Computed values

With PET-OMat-S+D3(BJ) (machine-learned potential), we obtain for K4CdAsP (R3m) a mean atomic volume of 36.0 Å^3/atom.
With PET-OMat-S (machine-learned potential), we obtain for SnSi4CGe4 (R3m) (under 9 GPa pressure) a mean atomic volume of 18.8 Å^3/atom.
Calculations on In3Ga2PAs4 (Imm2) with LDA yield a mean atomic volume of 25.1 Å^3/atom.
With GFN1-xTB (tight binding), we obtain for Ge3C (Cm) a mean atomic volume of 18.2 Å^3/atom.